First-principles data

| Crystal | System | Theory | Remark | Result |
|---|---|---|---|---|
| gas-phase ion-pair formation e⁻ + SnCl(OMe) → Sn(OMe)⁺ + Cl⁻ + e⁻ | - | ωB97M-V//ωB97X-D3(BJ) | not checked against measurements | reaction threshold energy from thermochemistry at 0 K 7.01 eV |
| rutile TiO2 with 2 Sc for Ti and 2 Ta for Ti in 8 formula units | lowest arrangement found, stress-free, space group Ima2, the ideal rutile cell's axes a ≤ b, single domain at 0 K and fixed strain | DFT (PBEsol) | the same calculation in r2SCAN+rVV10 missed its lab check; a very soft mode makes the permittivity uncertain along one axis; functionals disagree on whether it's polar; the cell is polar, so this may be a frozen ferroelectric's response; undoped rutile TiO2 comes out much too soft | average static permittivity ⟨εs⟩ 280; static dielectric tensor component εaa 52.2; zero-frequency dielectric constant for E ∥ b 52.2; static k value in the c direction 740 |